* SnGeSeTe monolayer of the SnS structure type whose top side carries Ge and Se and whose bottom side carries Sn and Te, lowest form kept from a search in a 2×2 cell, on the polar form's lattice, space group Cmm2: r2SCAN+rVV10 (remark: not checked against measurements; only roughly relaxed, and may have returned to the polar or another known form) magnitude of the electrostatic potential step across it 0.31 V, thickness between its outer atomic planes 2.73 Å